Simulation summary

With N12, we obtain for ScPd2ZnGa2 (space group #164) (in the unit cell of ScPd2AgGa2) an electronic density of states near the Fermi level (within about 0.2 eV) of 0.545 states/eV per atom. Calculations on TiRuNiZn (space group #47) (in the unit cell of ScRuNiZn) with rSCAN (remark: doubtful) yield an electronic density of states near the Fermi level (within about 0.2 eV) of 0.275 states/eV per atom. Calculations on NbAg4 (space group #87) (in the unit cell of NbPd4) with WC yield an electronic density of states near the Fermi level (within about 0.2 eV) of 0.992 states/eV per atom. With GGA-PBEsol, we obtain for Cu2AuZn3 (space group #123) (in the unit cell of Pt2AuZn3) an electronic density of states near the Fermi level (within about 0.2 eV) of 0.263 states/eV per atom, a free-carrier plasma energy averaged over all directions of 8.412 eV, an intraband plasma frequency ω_p (E ∥ ab) of 8.611 eV, an unscreened plasma frequency along c of 8.000 eV, a ⟨ρλ⟩ (orientational average) of 8.544 10⁻¹⁶ Ω m² and a product of resistivity and electron mean free path in the ab plane of 7.944 10⁻¹⁶ Ω m².